r2SCAN+rVV10 run on anatase TiO2, (112) film at +2% biaxial strain, space group C2/c (remark: not checked against measurements) finished: strain-induced energy change ΔE from the zero-stress state = 20.4 meV per formula unit, mean of the two in-plane principal stresses (tension taken as positive) = 4.7 GPa